- HCOOH* dissociation to HCO* + OH* on Ru(0001) with 2.5 acac/nm² preadsorbed, 1.59 nm² cell, acac: acetylacetonate: harmonic transition-state theory on RPBE//rev-vdW-DF2 (remark: any barrier to entering the layer is left out) log₁₀ of the reaction probability per gas-surface collision at 300 °C, without blocking by the layer -9.6
- amorphous SiO2 with 4.1 OH per nm², band of the torsion of OH bonded to Si (one mode per cell) at the reacting site before the step O-H* + O-MoOCl3* → (O)2MoOCl2* + HCl (earlier: MoOCl4 binds at O-H and loses Cl as HCl), 1.5 nm² cell: DFT-PBEsol (remark: such values missed their lab check in r2SCAN+rVV10; one small patch, and a learned potential made the glass; less sure, as it couples to atoms that were held) harmonic vibrational frequency 573 cm-1
- H-passivated Si(100)-2×1 surface made up of H–Si–Si–H dimers, band of the bend of SiH bonded to three Si (6 modes per cell) at the reacting site after the step Si-H* + Mo(NtBu)2(NMe2)2 → Si-Mo(NtBu)2(NMe2)* + HNMe2, cell area 1.2 nm²: DFT-PBEsol (remark: not checked against measurements; the product may have lower forms; rough, from few k-points) per-cell infrared absorption intensity summed over x and y in the surface plane 1700 km/mol
- reaction Sc(CH3NC(CH3)NCH2)Cp2* → ScCp2* + CH3NC(CH3)NCH2* on Sc/Si-terminated ScSi(010) (axes c < a < b): harmonic transition-state theory on optB88-vdW//rev-vdW-DF2 (remark: the same calculation in rev-vdW-DF2 missed its lab check on barriers; only an estimate, as no saddle converged) log10 k$_b$ (s⁻¹ per site, unit coverages) at 300 °C 5.6
- bare cubic TaN(100), distorted, Si atom (in C3H9Si; bonded to 3 C, and to N of the surface) of reacted SiMe3(OMe) (split into C3H9Si (on N) and CH3O (on Ta)), coverage 0.65 per nm²: r2SCAN ΔSCF on r2SCAN+rVV10 geometries (remark: not checked against measurements; the thin slab distorts; the surface is metastable, as it has a lower form; the slab is probably too thin, so it may be 0.4 eV off; other products may be lower) core-level Si 2p3/2 binding-energy shift (relative to Si bonded to O and 3 C in gaseous SiMe3(OMe), after adding the adsorbate-free surface's work function) -1.63 eV, initial-state part of the Si 2p3/2 shift (relative to Si bonded to O and 3 C in gaseous SiMe3(OMe), after adding the adsorbate-free surface's work function) 0.58 eV, final-state (screening) part of the Si 2p3/2 shift (relative to Si bonded to O and 3 C in gaseous SiMe3(OMe), after adding the adsorbate-free surface's work function) -2.21 eV
- amorphous oxide of Ga and Zn in the atomic ratio 1:5, Zn atom (bonded to 4 O; 3.26 Å from the defect) at interstitial H (charge -1; as H on metal; nearest metals Zn at 1.7 Å, Zn at 1.7 Å, Ga at 2.9 Å, Zn at 3.2 Å and Zn at 3.2 Å): HSE06 on r2SCAN geometries (remark: such values missed their lab check; a learned potential made the glass; usually not the lowest form at this charge) electric quadrupole interaction constant C_Q(⁶⁷Zn) 18.6 MHz
- reaction CHCHCHCHCH* + O* → CHCHCHCHC* + OH* on the Pt(111) surface: rev-vdW-DF2 (remark: this method missed its lab check) activation energy relative to the separately adsorbed reactants 1.29 eV
- bare (100) facet of MgO, band of the C-H stretch of CH3 bonded to N (the 2nd highest in wavenumber of 3 such; 2 modes per cell) at the reacting site after the step SiMe3(NMe2) → SiMe3* + NMe2*, cell area 1.4 nm²: r2SCAN+rVV10 (remark: the product may have lower forms) mean bond length ⟨r⟩ of the stretching bonds 1.109 Å, Cartesian harmonic force constant k coupling the two atoms along their bond 24.9 eV/Å²